DFT results

With DFT-r2SCAN, we obtain for Mo5Mn6Si8 (molybdenum manganese silicide) (Pnma) a spin-spiral stabilization energy relative to the most stable collinear configuration of 0.0 meV per magnetic atom, an angle away from parallel or antiparallel alignment for the spiral's nearest rotating spins of 0.00 ° and a turn angle per unit length of the magnetic spiral of 0 ° per nm.